DFT results

When hcp-Ru STGB (11-23)[1-100] with Nb solute (Ru substitutional site, 1.7 Å off the boundary plane, 1 solute/0.83 nm²) is calculated with r²SCAN (remark: this method missed its lab check), the segregation energy from a substitutional site in bulk Ru (negative if bound) is -0.35 eV.